We ran PBEsol on the band of the Si-O stretch of OH bonded to Si (mixed with the motion of the slab's own bonds; the higher in wavenumber of 2 such; 2 modes per cell) at the reacting site after the step O-SiMe3* + HfCl4 → O-HfCl3* + SiMe3Cl (earlier: SiMe3(NMe2) binds at O-H and loses NMe2 as HNMe2) on α-cristobalite SiO2(101) surface with 4.9 single silanol groups per nm² (slab model with a cell area of 1.6 nm²) (remark: not checked against measurements; the product may have lower forms; rough, from few k-points) and found that its IR intensity per cell summed over both in-plane directions is 170 km/mol.
We ran PBEsol on the band of the bend of CH bonded to two C and Ru (mixed with the C-C stretch of CH bonded to two C and Ru; umbrella of CH3 bonded to C; the highest in wavenumber of 5 such; 2 modes per cell) at the reacting site after the step O-H* + Ru(EtCp)2 → O-Ru(EtCp)* + EtCpH on α-Al2O3(0001) (hydroxylated, bridging OH: 15.3 nm⁻²) (slab model with a cell area of 1.4 nm²) (remark: not checked against measurements; the product may have lower forms; rough, from few k-points) and found that its IR intensity per cell summed over both in-plane directions is 15 km/mol.
When the band of the wag of NH2 bonded to Hf and Si (one mode per cell) at the reacting site before the step N-Hf(NH2)(NEtMe)2* + NH3 → N-Hf(NH2)2(NEtMe)* + HNEtMe (earlier: Hf(NEtMe)4 binds at N-H and loses NEtMe as HNEtMe, then NH3 replaces the grafted group's NEtMe with NH2, releasing HNEtMe) on β-Si3N4(0001) surface terminated with 6.0 NH2 and 6.0 NH per nm² (slab model with a cell area of 1.5 nm²) is calculated with rev-vdW-DF2 (remark: not checked against measurements), the out-of-plane IR intensity per cell is 39 km/mol.
We ran PBEsol on the band of the symmetric Ge-Si stretch of SiH2 bonded to two Ge (one mode per cell) at the reacting site before the step SiH2* → Si* + H2(g) (bridging the two atoms of one dimer (Ge and Ge)) on otherwise H-covered Si(001)-2×1, with its top layer of Ge (2.4 nm² cell) (remark: not checked against measurements) and found that its out-of-plane IR intensity per cell is 0.2 km/mol.
When the band of the bend of CH bonded to two C and Pt (mixed with the C-C stretch of CH bonded to two C and Pt; rock of CH3 bonded to C; the 4th highest in wavenumber of 7 such; one mode per cell) at the reacting site after the step Pt(MeCp)Me3 → Pt(MeCp)Me2* + Me* on (2×2)-O/Ru(0001), 0.25 ML in hcp hollow sites (slab model with a cell area of 1.0 nm²) is calculated with r2SCAN+rVV10 (remark: not checked against measurements; the product may have lower forms), the out-of-plane IR intensity per cell is 0.6 km/mol.
When the band of the rock of CH3 bonded to C (mixed with the twist of CH2 bonded to C and Ga; bend of OH bonded to Ga and Hf; 4 modes per cell) at the reacting site after the step O-H* + GaEt3 → O-GaEt2* + C2H6 on hydroxylated monoclinic HfO2(-111) with terminal and bridging OH densities of 2.3 and 2.3 nm⁻² respectively (slab model with a cell area of 1.3 nm²) is calculated with PBEsol (remark: not checked against measurements; the product may have lower forms), the out-of-plane IR intensity per cell is 52 km/mol.
We ran rev-vdW-DF2 on the band of the antisymmetric deformation of CH3 bonded to Si (6 modes per cell) at the reacting site after the step Ge-H* + SiMe3(NMe2) → Ge-SiMe3* + HNMe2 on hydrogen-terminated germanium (111) with one hydrogen atom on every surface atom (slab model with a cell area of 1.2 nm²) (remark: not checked against measurements; the product may have lower forms) and found that its out-of-plane IR intensity per cell is 3.5 km/mol.
When the band of the scissor of CH2 bonded to two C (the higher in wavenumber of 2 such; one mode per cell) at the reacting site after the step Ru(EtCp)2 → C14H17Ru* + H* (Ru(EtCp)2 dissociates at a C-H bond of an ethyl's CH3) on Ir(111)-(2×2)-O (fcc hollow, 1/4 ML) (slab model with a cell area of 1.0 nm²) is calculated with PBEsol (remark: not checked against measurements; the product may have lower forms), the out-of-plane IR intensity per cell is 0.3 km/mol.
When the band of the bend of OH bonded to Ga and Si (the higher in wavenumber of 2 such; one mode per cell) at the reacting site after the step O-SiH2(NHtBu)* + H2O → O-SiH2(OH)* + tBuNH2 (earlier: SiH2(NHtBu)2 binds at O-H and loses NHtBu as tBuNH2) on a-InGaZnO4 terminated by OH at an areal density of 6.9 nm⁻² (slab model with a cell area of 1.2 nm²) is calculated with PBEsol (remark: not checked against measurements; one small patch, and a learned potential made the glass; the product may have lower forms; rough, from few k-points), the IR intensity per cell summed over both in-plane directions is 350 km/mol.
When the band of the bend of NH bonded to three Al (the higher in wavenumber of 2 such; one mode per cell) at the reacting site after the step O-H* + HfCl4 → O-HfCl3* + HCl on OH/H-terminated AlN(10-10) (one OH on each surface Al, one H on each surface N) (slab model with a cell area of 0.9 nm²) is calculated with PBEsol (remark: not checked against measurements; the product may have lower forms), the out-of-plane IR intensity per cell is 0.0 km/mol.